First-principles data

* ZnFe2V3O11 [P-1]: r²SCAN+U theoretical min. direct gap 0.70 eV
* Rb4ZrSe4 [P42/nmc]: HSE06 theoretical min. direct gap 3.66 eV
* AlGeTe3 [#162]: HSE06 theoretical min. direct gap 1.79 eV
* ZnCd3Se4 [#121]: r²SCAN+rVV10 theoretical min. direct gap 1.17 eV
* Cd2BeO3 [Cmc21]: HSE06 theoretical min. direct gap 2.41 eV, ρ 6.47 g cm⁻³, formation energy with respect to competing phases 60 meV per atom
* Be2GeSiP4 [#82]: r²SCANh theoretical min. direct gap 2.00 eV, bandgap calculated with spin–orbit coupling (SOC) 1.57 eV, ρ 2.96 g cm⁻³, formation energy with respect to competing phases 0 meV per atom
* ZnRb2GeTe4 [#15]: HSE06 theoretical min. direct gap 1.25 eV, bandgap calculated with spin–orbit coupling (SOC) 1.14 eV, ρ 4.42 g cm⁻³, formation energy with respect to competing phases 5 meV per atom
* SnGeTe2 [Pm]: r²SCANh theoretical min. direct gap 0.49 eV, bandgap calculated with spin–orbit coupling (SOC) 0.37 eV, ρ 5.98 g cm⁻³, formation energy with respect to competing phases 39 meV per atom
* Ga2MgPbN4 [#121]: r2SCAN theoretical min. direct gap 0.87 eV
* K2NiF4-type ZrBa2O4: r²SCAN+rVV10 theoretical min. direct gap 3.76 eV
* TiMnLu2O6 [#14]: r²SCAN+U theoretical min. direct gap 2.16 eV, bandgap calculated with spin–orbit coupling (SOC) 2.14 eV
* TiHf2O6 [#60]: HSE06 theoretical min. direct gap 5.18 eV, ρ 8.09 g cm⁻³, formation energy with respect to competing phases 26 meV per atom
* Sb2TeS2 [Pnma]: r²SCAN+rVV10 theoretical min. direct gap 0.99 eV
* Cd5TeS4 [#119]: HSE06 theoretical min. direct gap 1.39 eV; vs measured: CdS0.8Te0.2 (alloy, wurtzite, P63mc): optical gap = 2.0 eV (film, direct allowed transition, optical transmission)
* defect chalcopyrite CdAl2Te4 [I-4]: HSE06 theoretical min. direct gap 2.58 eV, bandgap calculated with spin–orbit coupling (SOC) 2.28 eV
* AlGaTeO6 [#102]: HSE06 theoretical min. direct gap 3.80 eV
* BaP10 [#36]: HSE06 theoretical min. direct gap 2.03 eV, bandgap calculated with spin–orbit coupling (SOC) 1.96 eV, ρ 2.94 g cm⁻³
* AlCdSbS [#29]: HSE06 theoretical min. direct gap 1.93 eV, bandgap calculated with spin–orbit coupling (SOC) 1.81 eV
* Zn2BaO3 [#36]: HSE06 theoretical min. direct gap 3.54 eV, bandgap calculated with spin–orbit coupling (SOC) 3.53 eV
* Ca2CrNbO6 [P21/c]: r²SCAN+U theoretical min. direct gap 2.53 eV
* SnMgCu2Te4 [#121]: HSE06 theoretical min. direct gap 0.91 eV, bandgap calculated with spin–orbit coupling (SOC) 0.69 eV
* chalcopyrite BeSiN2: r2SCAN theoretical min. direct gap 4.20 eV
* HfCu2Se3 [#12]: HSE06 theoretical min. direct gap 1.45 eV, bandgap calculated with spin–orbit coupling (SOC) 1.14 eV
* ZnBaO2 [#63]: HSE06 theoretical min. direct gap 3.87 eV